First-principles data

Cu2CrScO4 [C2/m] was studied in DFT (PBEsol), where its Sc-site bond length averaged over the 6 nearest neighbours equals 2.074 Å.
Within DFT (PBEsol), Sc4S3O3 [C2] is found to have a Sc-site bond length averaged over the 6 nearest neighbours of 2.335 Å.
ScCuSnS3 [P2_1/m] was studied in DFT (PBEsol), where its Sc-site bond length averaged over the 6 nearest neighbours equals 2.590 Å.
ScAgSe2 [P2/m] was studied in r2SCAN meta-GGA, where its Sc-site bond length averaged over the 6 nearest neighbours equals 2.720 Å.
ScNbO4 [C2/m] was studied in r2SCAN meta-GGA, where its Sc-site bond length averaged over the 6 nearest neighbours equals 2.109 Å.